Simulation summary

With r²SCAN+rVV10, we obtain for the reaction N (adatom) + Sb (top layer) → N (top layer) + Sb (adatom) (an adatom's exchange into the top layer) on otherwise bare Si(001)-2×1 surface with a full top layer of Sb atoms (slab model with a 2.36 nm² lateral cell) (remark: not checked against measurements) a reaction energy ΔE of -2.23 eV.
With B3LYP-D4/C-PCM, we obtain for the first intermediate in the aqueous cleavage of the Si-N bond of Si(OH)2F-NHSiH3 (a cluster model of silicon nitride) by H3PO4 (3 further explicit waters, etchant at 1 mol/L, associative path; at this point: adduct) a r(Si–N_leaving) of 1.737 Å.
With DFT-r2SCAN, we obtain for bulk InAs (F-43m) in which 3.7% of the arsenic sites are occupied by carbon (impurity density 6.6×10²⁰ cm⁻³) (ordered doping with neutral centers, lattice parameters constrained to undoped r2SCAN+rVV10 values, excluding spin-orbit coupling) (remark: not checked against measurements) a band velocity at the Fermi surface normalized to the undoped band's (corrected for the dopant array's band folding) of 0.97, a spectral weight of the band crossing E_F after unfolding of 98 %, a C character of the band at the Fermi surface of 2.2 % and a projection of the pristine host band onto the atom the dopant replaces, at the Fermi surface of 2.7 %.
With r²SCAN+rVV10, we obtain for one Ta atom on free-standing monolayer h-BN with a single B vacancy, at 6% biaxial tension (remark: not checked against measurements) a penetration barrier through the sheet from the landing site of 0.03 eV.
Calculations on perovskite-phase CaTiO3 ((001) film at +3% biaxial strain, space group Pmn21, pseudocubic axes a ≤ b) with r²SCAN+rVV10 (remark: not checked against measurements) yield a cell length a of 3.923 Å, a unit cell parameter b of 3.923 Å, a lattice parameter c of 3.741 Å, a V/Z of 57.57 Å³ and an avg. ∠M–X–M (X = anion linking MX₆ octahedra) of 153.9 deg.
Calculations on the reaction O-H* + Mo(NtBu)2(NMe2)2 → O-Mo(NtBu)(NHtBu)(NMe2)2* (Mo(NtBu)2(NMe2)2 = bis(tert-butylimido)bis(dimethylamido)molybdenum) on Cu2O(100) with 5.6×10¹⁴ cm⁻² bridging OH (copper native oxide model) (1.43 nm² of surface per supercell) with rev-vdW-DF2//r²SCAN+rVV10 (remark: r2SCAN+rVV10 missed its lab check on barriers; a higher saddle may lie on the way; an unconfirmed saddle) yield an activation barrier from the adsorbed state of 0.79 eV and an E_TS relative to the separated reactants of -0.24 eV.
Calculations on the first transition state in the aqueous cleavage of the B-O bond of B(OH)2-OSi(OH)3 (a cluster model of borosilicate glass) by F⁻ (3 further explicit waters, etchant at 1 mol/L, associative path; at this point: B-F forms) with B3LYP-D4/C-PCM yield a r(B–O_leaving) of 1.393 Å, an imaginary frequency magnitude of 238 cm-1, a d(B–F) of the forming bond of 2.040 Å and a bond angle between the attacking and departing groups of 98 deg.
With r²SCAN+rVV10, we obtain for a T-phase (P42/nmc) ZrO2 (001) film with 6 layers of metal ions and vacuum on both sides (top and bottom surfaces each with 1 HF added per 26 Å², Miller indices of the 3.6 × 3.6 × 5.2 Å cell) (remark: not checked against measurements; the film left that phase as it relaxed, and what it became depends on the search; sensitive to the arrangement of H) an absolute vacuum-level difference between the two surfaces of 0.00 eV.
Calculations on a Cu_Ru center in RuTi (Pm-3m) with DFT-r2SCAN (remark: not checked against measurements) yield a solution energy of Cu relative to bulk Cu and bulk Ru of 1.81 eV.
With r²SCAN+rVV10 on rescaled rev-vdW-DF2 geometries, we obtain for Zn in place of one Ni atom 2.0 Å below the ferromagnetic Ni(111) surface (remark: the same calculation in rev-vdW-DF2 missed its lab check on pure metals) a formation energy of substitutional Zn on the Ni site, referenced to solid Zn and ferromagnetic solid Ni of -0.46 eV and an E_segr from a like site at 4.0 Å depth to this site (negative if exothermic) of -0.11 eV.
Calculations on the reaction of adsorbed Si2H6 with adsorbed Br to form adsorbed SiH3SiH2 and adsorbed HBr on the Si-terminated (110) facet of Mo3Si with harmonic transition-state theory on rev-vdW-DF2 (remark: this method missed its lab check on barriers; an adsorbate has partly split) yield a log10 of the forward rate constant in site⁻¹ s⁻¹ at 200 °C and unit coverages of 3.7, a log10 of the forward rate constant in site⁻¹ s⁻¹ at 300 °C and unit coverages of 5.6, a log10 of the forward rate constant in site⁻¹ s⁻¹ at 400 °C and unit coverages of 6.9 and a log10 k_b (s⁻¹ per site, unit coverages) at 300 °C of 10.0.
Calculations on (N2)_i in a-InGaZnO4 (Fermi level at the bottom of the conduction band, with N2 gas as the reference state) with HISS (remark: a learned potential made the glass; not checked against measurements; without dispersion) yield a standard deviation of the energy of formation at charge 0 across sites neighbouring voids of 0.51 eV.
With DFT-HSE06, we obtain for a Cr_Ga center in beta-Ga2O3 (C2/m) (4i site, CN = 6 (O), d_avg = 2.00 Å, each μ equal to that of the pure element) (remark: a hybrid suits this metal reservoir poorly; not checked against measurements) a defect formation enthalpy with the Fermi energy at midgap of -1.11 eV, a favored charge state for the Fermi level at the gap center of 0.00 e, a charge-state +1 formation energy (E_F at the VB maximum) of -2.33 eV and a charge-state 0 formation energy (E_F at the VB maximum) of -1.11 eV.
With PBE0-D3(BJ)/SMD//B3LYP-D4, we obtain for the aqueous cleavage of the Ge-Ge bond of GeH(GeH3)(SiH3)-GeH3 (a cluster model of SiGe) by F⁻ (3 further explicit waters, etchant at 1 mol/L, direct path with no adduct) (remark: this method missed its lab check; no saddle was found, so a constrained structure stands in for it) a TS1 Gibbs energy minus the sum of the isolated reactant Gibbs energies (Ge-F formation, Ge-Ge scission, T = 25 °C) of 156.3 kJ mol⁻¹.
With ωB97M-V//ωB97X-D3(BJ), we obtain for gaseous Fe(CO)5 (name: pentacarbonyliron) an energy of the optimised cation relative to the vertically ionised molecule of -0.87 eV.
Calculations on an O atom (bonded to 1 In and 2 Ga; 1.98 Å from the defect) at an O vacancy (charge +2; the missing O was bonded to 2 In and 1 Ga; nearest metals In at 2.1 Å, In at 2.7 Å, Ga at 3.0 Å, Ga at 3.1 Å and Ga at 3.2 Å) in indium gallium oxide (amorphous, 1 In per 1 Ga) with DFT-r2SCAN (remark: such values missed their lab check; a learned potential made the glass; includes a lasting rearrangement of the glass) yield a ¹⁷O quadrupole coupling constant (C_Q) of -5.40 MHz and an electric-field-gradient (EFG) asymmetry η of 0.86.